SiCl4* dissociation into SiCl3* and Cl* on the Si-terminated (112) surface of tetragonal MoSi2 with 6.5 preadsorbed Br atoms per nm², in-plane cell area 1.24 nm² by optB88-vdW//rev-vdW-DF2 (remark: the same calculation in rev-vdW-DF2 missed its lab check on clean surfaces' barriers; the layer has a lower arrangement that the search missed; the surface itself rearranges; the layer rearranges into a higher form than its reference, and a lower one may exist; it binds differently on the clean surface) => change in apparent activation energy relative to the clean surface, both measured from the gas phase 0.92 eV
hydroxylated wurtzite ZnO(0001) surface with 5.6 OH per nm² in bridge sites, F atom (bonded to B, and to Zn of the surface; one of 2 alike) of intact adsorbed BF3, adsorbate coverage of 0.92 per nm² by r2SCAN on r2SCAN+rVV10 geometries (remark: the slab has an unscreened polarization field; a bond of the surface opens) => Bader charge on F in the ground state -0.85 e, net Bader charge of the core-ionized fluorine atom, core-hole charge included -0.04 e, core-hole-induced increase in the adsorbate's Bader electron count (overestimates CT) 0.16
amorphous In-Ga-Zn-O (In:Ga:Zn = 3:1:2), O atom (bonded to 3 In and 1 Ga; 2.78 Å from the defect) at an O vacancy holding two H (charge 0; as two H on metals; the missing O was bonded to 2 In, 1 Ga and 1 Zn; nearest metals In at 2.0 Å, In at 2.2 Å, Ga at 2.3 Å, Zn at 2.8 Å and Ga at 3.3 Å) by r2SCAN (remark: not checked against measurements; a learned potential made the glass; includes a lasting rearrangement of the glass; with the core hole its sign may differ) => initial-state contribution to the O 1s binding energy shift from the average over O atoms in the defect-free film 0.22 eV, change in the atom's initial-state O 1s binding energy on introducing the defect -0.02 eV
the reaction Si2H6* → SiH3SiH2* + H* on Ru(10-15) precovered with 5.9 Si per nm², 1.35 nm² cell by rev-vdW-DF2 (remark: not checked against measurements; an adsorbate has partly split; an adsorbed state may be short-lived; it may split as it lands) => ΔE_r (each adsorbed species calculated separately) -1.07 eV
(101) surface of α-cristobalite SiO2 with 4.9 Q³ silanols/nm², band of the Si-O stretch of O bonded to Hf and Si (mixed with the Hf-O stretch of O bonded to Hf and Si; one mode per cell) at the reacting site before the step Hf-O-H* + GaMe3 → Hf-O-GaMe2* + CH4 (earlier: HfCl4 binds at O-H and loses Cl as HCl, then H2O replaces the grafted group's Cl with OH, releasing HCl (three times)), in-plane cell area of 1.6 nm² by r2SCAN+rVV10 (remark: such values missed their lab check in r2SCAN+rVV10) => harmonic frequency 1051 1/cm, harmonic wavenumber after deuteration (H → D) 1046 1/cm
Co at the Σ7 (321)[-111] symmetric tilt grain boundary in fcc Cu, substituting for Cu, 4.18 solute atoms per nm² by LDA (remark: the solute's site lies off the boundary plane) => magnetic moment of the Co solute 1.08 Bohr magnetons
baddeleyite-type HfO2, silicon incorporated on the hafnium sublattice complexed with nitrogen in an interstitial position, +2 charge state, S = 1/2, symmetry close to C1 by PBEsol on HSE06 geometries => integrated spin density summed over all Hf sites 0.04 electrons, integrated spin density summed over all N sites 0.52 electrons, integrated spin density summed over all O sites 0.43 electrons, integrated spin density summed over all Si sites 0.01 electrons
clean Al(111), ordered monolayer of the carboxylic acid C12H22O2 (R-COOH → RCOO* + ½ H2, R = undec-10-enyl) by rev-vdW-DF2 (remark: this kind of calculation missed its lab check) => packing density with the lowest energy per molecule among 3.63, 4.15 and 4.84 4.15 molecules/nm²
reaction Cu(hfac)(cod)* → Cu(CF3C(O)CC(CF3)O)(cod)* + H* on Al-terminated θ-CuAl2(001) precovered with 3.8 C2H5 per nm², 1.83 nm² cell, cod: 1,5-cyclooctadiene, hfac: hexafluoroacetylacetonate by optB88-vdW//rev-vdW-DF2 (remark: the same calculation in rev-vdW-DF2 missed its lab check on clean surfaces' barriers; the surface itself rearranges; the layer rearranges into a higher form than its reference, and a lower one may exist) => E_a,app (from the gas-phase reactant) -0.25 eV
H-covered Si0.5Ge0.5(100) surface (2×1, 1 H on each dimer atom), etch step (*Ge)(*Si)(*SiH)GeF + HF(g) + H2O(g) → (*Ge)(*Si)GeF2 + *SiH2 + H2O(g) (HF breaking the Ge-Si dimer bond, with H2O as the proton's relay), reacting Ge with initial Ge–F 1.77 Å, Ge–Si 2.40 and 2.46 Å and Ge–Ge 2.44 Å, 2.46 Å bond cleaved, 1.22 nm² supercell by r2SCAN+rVV10 (remark: one random arrangement of the alloy) => Ge-F distance at the transition state (a bond that the reaction forms) 1.90 Å, O-H distance at the transition state (a bond that the reaction forms) 1.10 Å, Si-H distance at the transition state (a bond that the reaction forms) 2.17 Å, scissile F–H bond length in the transition structure 1.26 Å, scissile O–H bond length in the transition structure 1.02 Å, scissile Ge–Si bond length in the transition structure 3.31 Å
CH3CH(CH3)NCCH3 adsorbed on Al-terminated NiAl(100) by r2SCAN+rVV10//rev-vdW-DF2 (remark: the same calculation in rev-vdW-DF2 missed its lab check) => formation energy relative to CH4(g), NH3(g) and H2(g) 3.02 eV
thermal ALD of CuAl on Al/Cu-terminated η2-CuAl(001) (axes b < c < a) from [Cu(Me-amd)]2, then Al(N(CH3)2)3, then H2, doses: 10 Pa for 2 s then 100 Pa for 10 s then 100 Pa for 10 s, with 5 s purges, Me-amd: N,N'-dimethylacetamidinate by a mean-field microkinetic model on RPBE//rev-vdW-DF2 (worse than guessing on published processes) (remark: this model missed its lab check; growth from the precursor alone may be false; the precursor already loosens a ligand as it lands; the model has no sink for the precursor's carbon, so any that stays limits growth; unlimited, CVD-like growth from an endless supply of gas, off the film's composition, with solid AlN favoured; the amount may depend on the film's assumed reach; the co-reactant alone keeps depositing its own metal) => net Al growth per cycle at 300 °C 180000 atoms/nm², net Cu growth per cycle at 300 °C 6.2 atoms/nm²
Mo (Im-3m), (100) cleavage with V replacing Mo atoms at the fracture plane, 2.52 V atoms/nm² (1 per 4 primitive surface cells), charge-neutral supercell, cleaved between atomic layers 1.58 Å apart by r2SCAN (remark: r2SCAN probably overstates the clean faces' magnetism) => rigid decohesion energy at an opening of 2.2 Å 6.261 J m⁻², decohesion energy for complete rigid separation 7.396 J m⁻²
h-BN (P63/mmc), Be on B's site next to C on N's site, at the measured lattice, charge 0, spin 1, about C2v symmetry, nucleus: N with 3 B at 1.44 to 1.46 Å, 2.4 Å from the atom with the most spin, mean of 2 alike by HSE06 (remark: the ground state is unsure) => ¹⁴N isotropic hyperfine coupling constant 7.03 MHz, ¹⁴N anisotropic hyperfine constant b (A∥ = a + 2b) -1.19 MHz, ¹⁴N quadrupole coupling constant e²qQ/h 0.21 MHz, quadrupole asymmetry parameter 0.55, integrated spin magnetization in the atom's Voronoi volume 0.074 electrons, local s-channel spin population (PAW-sphere projection) 0.006 electrons
Si2=N• dangling bond near the Si3N4/polar GaN interfaces, 5.4 Å from the Ga-face GaN (0001) interface (interface 1) into the amorphous Si3N4 by HISS (remark: one site in one model; the same calculation in HSE06 missed its lab check) => thermodynamic charge-state transition energy (+1/0) from the valence band top of GaN 1.91 eV, thermodynamic charge-state transition energy (0/-1) from the valence band top of GaN 2.21 eV
amorphous In-Ga-Zn-O (In:Ga:Zn = 2:3:1), In atom (bonded to 5 O; 3.33 Å from the defect) at an O vacancy (charge 0; the missing O was bonded to 1 In and 2 Ga; nearest metals In at 1.3 Å, Ga at 1.8 Å, Ga at 2.4 Å, In at 3.3 Å and Zn at 3.5 Å) by r2SCAN (remark: such values missed their lab check, which had only other elements; a learned potential made the glass; the sign means little, as η is near 1) => C_Q (e²qQ/h) of ¹¹⁵In 190 MHz, η (EFG) 0.93
w-Al0.67Sc0.33N(0001) capacitor (Mo(110) electrodes, shorted, V = 0), 8 cation planes thick, ordered alloy with zigzag chains of the rarer cation, bcc Mo strained to fit the film, abrupt single-domain model, with W in place of the metal of the electrode's first plane at its top interface by LDA on r2SCAN+rVV10 geometries (remark: not checked against measurements) => Φ_Bn(P↑) − Φ_Bn(P↓), averaged over both interfaces 0.07 eV, energy per unit area for upward polarization relative to downward -0.22 J m⁻²
RuTi (Pm-3m), F trapped at a vacancy of Ru, F next to 1 Ru and 4 Ti by r2SCAN (remark: rough, from a coarse k-mesh) => relaxation volume 0.6 Å^3
NH3 adsorbed on Ir(211) precovered with 1.6 (EtCp) per nm², 1.82 nm² cell by rev-vdW-DF2 => adsorbate net charge from Bader charge analysis 0.19 e, change in work function due to adsorption -0.33 eV, highest harmonic vibrational frequency of the adsorbate 3447 1/cm
ScCl3 on the Sc/Si-terminated ScSi(010) surface (c < a < b setting) by rev-vdW-DF2 => minimum bond length from adsorbed-species scandium to surface silicon 2.60 Å, nearest-neighbor distance from adsorbate Sc to surface Sc 3.21 Å, minimum bond length from adsorbed-species chlorine to surface scandium 2.53 Å, r_max(Sc–Cl), adsorbate-internal bonds 2.46 Å
non-crystalline In-Ga oxide of metal composition In:Ga = 1:2, O atom (neighbours Ga at 1.84 Å (which has 4 O), Ga at 1.91 Å (4 O), Ga at 1.94 Å (3 O); 2.43 Å from the defect) at an O vacancy (charge 0; the missing O was bonded to 2 In and 1 Ga; nearest metals Ga at 1.4 Å, In at 2.1 Å, In at 2.5 Å, Ga at 2.9 Å and Ga at 3.3 Å) by r2SCAN with a full core hole (remark: such values missed their lab check; a learned potential made the glass) => O K-edge NEXAFS onset shift referenced to the same atom without the defect 0.35 eV, O K-edge NEXAFS centroid shift referenced to the same atom without the defect -0.18 eV
Ge(100)-2×1 with the dangling bond of every dimer atom saturated by one H, etch step (*Ge)2(*GeH)GeF + HF(g) + NH3(g) → (*Ge)2GeF2 + *GeH2 + NH3(g) (HF breaking the Ge-Ge dimer bond, with NH3 as the proton's relay), simulation cell of 1.28 nm² by rev-vdW-DF2//r2SCAN+rVV10 (remark: r2SCAN+rVV10 missed its lab check on barriers) => energy barrier from the adsorbed reactants to the transition state 0.79 eV, maximum energy increase from any state to any later state along the reaction path, counting desorption 0.79 eV
one P atom on free-standing monolayer h-BN with a single B vacancy whose 3 rim atoms are replaced by O, at the transition state for passing through by RPBE-D3(0) on r2SCAN+rVV10 geometries (remark: bonds of the sheet break open) => M_tot (spin) 1 Bohr magnetons
HfSi2 (Cmcm), interstitial N next to a vacancy of Si, vacancy on the 4c Si site whose nearest neighbor is Si at 2.39 Å by RPBE (remark: not checked against measurements) => defect formation energy relative to the lowest-energy N site at the Hf-rich limit where a native defect becomes spontaneous 0.00 eV, defect formation energy relative to the lowest-energy N site at the Si-rich limit where a native defect becomes spontaneous 1.28 eV, formation energy above that of the most favorable N site, for chemical potentials at the middle of their allowed range 0.00 eV
the aqueous cleavage of the Si-Ge bond of SiH-Ge at a corner of a ten-atom cage cut from silicon and capped with H, as on a (111) face, with Si elsewhere (a cluster model of SiGe) by HF, 3 further explicit waters, etchant at 1 mol/L, associative path by ωB97M-V/C-PCM//B3LYP-D4 (remark: this method missed its lab check) => Gibbs free energy of the reactant complex relative to the separated reactants at 25 °C 39.2 kJ mol⁻¹, Gibbs free energy of the first transition state (Si-F bond formation and H transfer) relative to the separated reactants at 25 °C 99.9 kJ mol⁻¹, Gibbs free energy of the first intermediate (adduct) relative to the separated reactants at 25 °C 96.6 kJ mol⁻¹, relative Gibbs energy ΔG of INT2 (bond cleaved, incoming group bound to the central atom, 25 °C, separated reactants as zero) 99.8 kJ mol⁻¹, relative Gibbs energy of the third transition state (hydrogen transfer, 25 °C, separated reactants = 0) 99.0 kJ mol⁻¹, G_rel of the product complex (25 °C, reference: infinitely separated reactants) 7.1 kJ mol⁻¹
diffusion of the pair of substitutional Zr and a vacancy on Ru sites along the Σ3 (112)[1-10] symmetric tilt grain boundary in CsCl-type RuAl by RPBE (remark: not checked against measurements) => defect segregation energy, E_seg, from the RuAl bulk to the boundary (negative for attraction) -1.10 eV
cubic Y2O3 (Ia-3), aluminum incorporated on the yttrium sublattice, charge +1, spin 1/2, on the Y site with 6 O at a mean 2.28 Å, about C1 symmetry, nucleus: O with 4 Y at 2.23 to 2.36 Å, 2.76 Å from the atom with the most spin by HSE06 => p-orbital spin population in the atom's PAW sphere 0.059 electrons
β-Si3N4(0001) with 6.0 NH2 and 6.0 NH per nm², reaction N-H* + N-InMe2* → (N)2InMe* + CH4 (later ligand exchange; following N-H* + InMe3 → N-InMe2* + CH4; the grafted In is bonded to one N and two NH2 of the surface), 1.50 nm² cell by transition-state theory on RPBE//r2SCAN+rVV10 (remark: r2SCAN+rVV10 missed its lab check on barriers) => common logarithm of the barrier-crossing rate coefficient in s⁻¹ at 100 °C -2.1, common logarithm of the barrier-crossing rate coefficient in s⁻¹ at 200 °C 1.0, common logarithm of the barrier-crossing rate coefficient in s⁻¹ at 300 °C 3.1, common logarithm of the barrier-crossing rate coefficient in s⁻¹ at 400 °C 4.5
HF2⁻(aq) with NH4⁺(aq) cleaving the Si-Si bond of Si(OH)-Si at a corner of a ten-atom silicon cluster capped with H modelling a (111) surface, associative route in 1 M pre-associated etchant with 3 extra explicit solvent waters by B3LYP-D4/C-PCM (remark: this method missed its lab check) => free energy rise between the two structures that determine the ωB97M-V barrier (25 °C) 83.5 kJ mol⁻¹
ordered Ga0.75Al0.25P (P-43m), platinum in an interstitial position, alloy with an ordered atomic arrangement by G0W0@r2SCAN + r2SCAN relaxation energies (remark: a lower state may be missing; spin-orbit coupling matters here, and is left out; less sure for a partly filled d or f shell; not converged with the cell's size; not checked against measurements) => charge-state transition level (+/0) referenced to the VBM 0.60 eV
non-crystalline In-Ga oxide of metal composition In:Ga = 1:1, O atom (neighbours Ga at 1.96 Å (which has 5 O), In at 2.17 Å (5 O), In at 2.19 Å (5 O), In at 2.37 Å (6 O); 2.93 Å from the defect) at interstitial H (charge -1; as H on metal; nearest metals In at 1.7 Å, Ga at 2.7 Å, In at 2.8 Å, Ga at 2.8 Å and Ga at 3.4 Å) by r2SCAN ΔSCF (remark: not checked against measurements; a learned potential made the glass; usually not the lowest form at this charge; without the cell's charged background, about 0.2 eV higher per unit of positive charge) => ΔE_B(O 1s) with respect to the pristine-film O average -0.13 eV
Ru2Al3 (I4/mmm), germanium incorporated on the aluminum sublattice, lowest-energy inequivalent site, rich limits bounded by the elemental phases or spontaneous vacancy formation, competing compounds not considered by optB86b-vdW on r2SCAN geometries (remark: not checked against measurements) => solution energy of Ge under Ru-rich conditions, relative to bulk Ge -0.61 eV, solution energy of Ge under Al-rich conditions, relative to bulk Ge 0.50 eV